At the r2SCAN+U level, Ni2CoV3(PO4)6 (space group R3, no. 146) shows a density of 3.53 g/cm³ and an energy above competing phases of 37 meV/atom.
According to vdW-DF3-opt2, Ca4S3 (calcium sulfide) (space group R-3m, no. 166) has a density of 2.41 g/cm³, an energy above competing phases of 42 meV/atom and a states at Fermi level of 0.25 per eV per atom.
At the HSE06, as a correction to r2SCAN level, the (100) surface of cation-ordered rock salt lithium orthoniobate shows an electron affinity by HSE06 of 1.68 eV and an ionisation energy by HSE06 at the most stable face of 7.33 eV.
According to r2SCAN+rVV10, intermetallic Fe4Ni (space group Fmmm, no. 69) has an energy of formation of -0.02 eV/atom.